Calculated properties

YCu4Al2 [I4/mmm], -1.2% biaxial strain in the (001) plane
functional: PET-MAD-S 1.6 (machine-learned potential)
strain energy: 3.790 meV atom⁻¹
average in-plane normal stress (+ tensile, − compressive): -3.508 GPa

InGa3Al2As2Sb4 [P1], +2% uniaxial strain along [010], other dimensions held
functional: r2SCAN
strain energy: 3.616 meV atom⁻¹
σ_uniaxial (tensile > 0): 2.107 GPa

NiPbH6 [R-3m], -2.4% biaxial strain in the (10-10) plane
functional: r2SCAN
strain energy: 3.414 meV atom⁻¹
average in-plane normal stress (+ tensile, − compressive): -2.349 GPa

3R-copper indium oxide, -1.5% uniaxial strain along [1-100]
functional: SevenNet-l3i5+D3(BJ) (machine-learned potential)
strain energy: 1.107 meV atom⁻¹
σ_uniaxial (tensile > 0): -1.699 GPa

ordered Hf0.5Zr0.5O2 [P-4m2], +1.2% biaxial strain in the (001) plane
functional: rev-vdW-DF2
strain energy: 5.679 meV atom⁻¹
average in-plane normal stress (+ tensile, − compressive): 6.577 GPa

Cs2AgCuBr6 [I4/mmm], +2% biaxial strain in the (001) plane
functional: PBEsol
strain energy: 3.716 meV atom⁻¹
average in-plane normal stress (+ tensile, − compressive): 0.960 GPa

ordered Hf0.5Ti0.5Si2 [F222], +2.4% biaxial strain in the (001) plane, other dimensions held
functional: PBEsol
remark: doubtful
strain energy: 17.37 meV atom⁻¹

La2SiO5 (lanthanum oxyorthosilicate) [C2/c], +3% biaxial strain in the (001) plane, other dimensions held
functional: r2SCAN
strain energy: 17.34 meV atom⁻¹
average in-plane normal stress (+ tensile, − compressive): 5.682 GPa

BaMgCu2P2 [P-3m1], +3% biaxial strain in the (10-10) plane, other dimensions held
functional: SevenNet-0 (machine-learned potential)
strain energy: 17.26 meV atom⁻¹
average in-plane normal stress (+ tensile, − compressive): 4.438 GPa

LaZnGeI [R-3m], +2.4% biaxial strain in the (0001) plane
functional: rev-vdW-DF2
strain energy: 8.654 meV atom⁻¹
average in-plane normal stress (+ tensile, − compressive): 2.096 GPa

Cs2PbTe2 [Ibam], +1.2% biaxial strain in the (001) plane
functional: PET-MAD-S 1.6 (machine-learned potential)
strain energy: 1.315 meV atom⁻¹
average in-plane normal stress (+ tensile, − compressive): 0.327 GPa

Ta3MoN2 [P3m1], +1.5% biaxial strain in the (0001) plane
functional: PET-MAD-S 1.6 (machine-learned potential)
strain energy: 6.142 meV atom⁻¹
average in-plane normal stress (+ tensile, − compressive): 4.944 GPa